First-principles data

r2SCAN on HSE06 geometries predicts that S on N's site next to a vacancy of N in BN in F-43m (charge +1, spin 1/2, about Cs symmetry, nucleus: B with 4 N at 1.55 to 1.57 Å, 2.45 Å from the atom with the most spin, mean of 2 alike) (remark: a lower, rearranged state exists; in a test radical the isotropic part was over 25% off the all-electron value) has an isotropic component of the boron-11 hyperfine interaction of 9.18 MHz and a b(¹¹B) (A∥ = a + 2b) of 1.05 MHz. HSE gives a Sc–B defect pair (Sc_Si–B_Si) in 4H-SiC (4H polytype, charge -1, spin 1/2, on the hexagonal site of Si and the quasi-cubic site of Si, about Cs symmetry, nucleus: B with 4 C at 1.69 to 1.82 Å, part of the defect, 1.69 Å from the atom with the most spin) (remark: in a test radical the isotropic part was over 25% off the all-electron value) an isotropic component of the boron-11 hyperfine interaction of -22.3 MHz and a b(¹¹B) (A∥ = a + 2b) of 1.59 MHz. HSE predicts that a S–B defect pair (S_O–B_Si) in low quartz (SiO2) (charge 0, spin 1/2, about C1 symmetry, nucleus: B with 3 O at 1.37 Å, part of the defect, 2.52 Å from the atom with the most spin) (remark: in a test radical the isotropic part was over 25% off the all-electron value) has an isotropic component of the boron-11 hyperfine interaction of -0.93 MHz and a b(¹¹B) (A∥ = a + 2b) of 0.81 MHz.